Calculated properties

Calculations on the Pt-Bi pair (Pt_Si–Bi_Si) in c-Si (charge +1, atom: Bi with 3 Si at 2.57 to 2.65 Å and 1 Pt at 2.62 Å, part of the defect) with HSE06 ΔSCF on r2SCAN geometries (remark: such values missed their lab check, which had only other elements; the ground state's spin is unsure; one k-point can split like atoms by about 0.3 eV; the frozen core may make Bi's shifts too large) yield a Bi 4f core-level binding energy shift relative to substitutional Bi on the Si site in charge state +1 of -0.43 eV.